DFT results

[r2SCAN+rVV10] Ba₂SrZn₂P₄ (#12): bulk modulus (K) = 55.5 GPa
[r2SCAN] Pd₇InSb₂As₂ (#139): Vzz(Sb) = -8.11 ×10²¹ V/m², Sb-site field-gradient asymmetry parameter = 0.00, magnitude of the Sb quadrupole coupling constant = 106 MHz, highest Sb NQR frequency = 31.9 MHz, Vzz(As) = -10.4 ×10²¹ V/m², As-site field-gradient asymmetry parameter = 0.00
[r2SCAN] La₂Ni₃Ga (#194): ρλ product along the least favorable axis = 26.6 ×10⁻¹⁶ Ω m², spin polarization of the current = 19 %
[r2SCAN+rVV10] CsBaSb (P63/mmc): number of electrons in occupied 5p states per Cs atom = 6.0, cesium 5p band centre (filled states only, valence band top at zero) = -10.32 eV, number of electrons in occupied 5p states per Ba atom = 6.0, barium 5p band centre (filled states only, valence band top at zero) = -14.18 eV, number of electrons in occupied 5s states per Sb atom = 1.8, antimony 5s band centre (filled states only, valence band top at zero) = -7.99 eV
[r2SCAN] Sc₂AgGa (#225): DOS at EF = 0.55 per eV per atom
[r2SCAN] Ti₄Ir₅In (#123): position of the reflectivity dip = 670 nm, reflectance at the dip = 44 %
[r2SCAN+rVV10] CH₃NdO₇S (#76): average atomic basin volume of neodymium from Bader analysis = 15.9 Å³, average atomic basin volume of hydrogen from Bader analysis = 2.9 Å³, average atomic basin volume of carbon from Bader analysis = 6.3 Å³, average atomic basin volume of sulfur from Bader analysis = 3.3 Å³, average atomic basin volume of oxygen from Bader analysis = 14.7 Å³
[r2SCAN] MgZn₅Ga₆ (#10): ε2 at 3 eV excluding the intraband (Drude) term = 6.6, ε2 at 5 eV excluding the intraband (Drude) term = 1.4
[r2SCAN+U] BaYbFe₄O₇ (#4): band-gap shift per unit pressure = 6.7 meV/GPa, computed volume deformation potential of the band gap aV = -0.77 eV, computed change in the smallest direct energy gap per unit volumetric strain = -1.00 eV, fractional change in magnetic moment per fractional change in volume = 0.09, bulk modulus (K) = 114 GPa
[r2SCAN+rVV10 shifted to the HSE06 gap] HgMnGa₄Se₈ (#5): long-wavelength limit of the optical refractive index n∞ = 2.64, ε∞ = 6.95, index of refraction at 589 nm = 2.93, zero-frequency electronic birefringence Δn(0) = 0.024, double refraction for 589 nm light = 0.063, threshold energy for direct absorption of 1 per micrometer = 2.21 eV
[r2SCAN] MoNi₃Pt₄ (#139): net spin moment = 0.00 μ_B/atom
[r2SCAN] Pt₈Ga₂Sn (#12): mean atomic volume = 15.7 A^3/atom
[r2SCAN] LaCuMgS₃ (#11): average atomic basin volume of lanthanum from Bader analysis = 20.7 Å³, average atomic basin volume of copper from Bader analysis = 12.0 Å³, average atomic basin volume of magnesium from Bader analysis = 5.8 Å³, average atomic basin volume of sulfur from Bader analysis = 27.7 Å³
[r2SCAN] Sr₂Ir₃InSn₄ (#115): number of electrons in occupied 5s states per Sn atom = 1.4, centroid of the occupied Sn 5s PDOS (EF = 0) = -7.88 eV, number of electrons in occupied 5p states per Sn atom = 2.9, centroid of the occupied Sn 5p PDOS (EF = 0) = -3.28 eV
[r2SCAN] ScOF (Fddd): magnitude of the O quadrupole coupling constant = 0.268 MHz, highest O NQR frequency = 0.073 MHz, Vzz(F) = 5.60 ×10²¹ V/m², F-site field-gradient asymmetry parameter = 0.13
[HSE06] Na₂PbVCl₈ (#10): computed bandgap = 0.73 eV